r2SCAN gives rhombohedral Co24GaN6Zn7 [R-3m, no. 166] a volume of 10.5 Å³ per atom.

r2SCAN gives the (11-23) surface of Hf2MnAl3 [R-3m] a work function of 4.11 eV.

TASK gives wadsleyite (magnesium orthosilicate) [Imma, no. 74] a theoretical band gap of 7.04 eV. When Mg2SiO4 (forsterite, Pnma) is measured, the band gap is 8.7 eV (300 K, normal-incidence specular reflectance).

r2SCAN predicts that monoclinic Cd3Cu8GaGdGe3Se12Te4 [Pm, no. 6] has a formation energy of -0.47 eV per atom.

r2SCAN predicts that the hexagonal LiNaO (0001) surface [P63/mmc, no. 194] (remark: may be polar) has a surface energy of 1.53 J/m².

r2SCAN gives cubic Cu6MnTa [Fm-3m, no. 225] a bulk modulus of 149 GPa.

r2SCAN predicts that the rhombohedral C2Ta3 (01-18) surface [R-3m, no. 166] has a work function of 3.57 eV.

r2SCAN gives tetragonal GaN4Zr4 [P4mm, no. 99] a formation energy of -1.65 eV per atom.

r2SCAN+U predicts that a neutral V(Mo) center in cubic MoO6Sc3 [Ia-3, no. 206] (Mo-rich limit) has a formation energy of 3.66 eV.

r2SCAN+rVV10 predicts that Hg2Mo3I8 [P-1] has a bulk modulus of 11 GPa.

r2SCAN predicts that the trigonal HfI18Mg3Sn4 (01-11) surface [P3, no. 143] has a surface energy of 0.11 J/m².

r2SCAN gives monoclinic Cu3PSSe3 [Cm, no. 8] a magnetic moment of 0.00 μB per atom.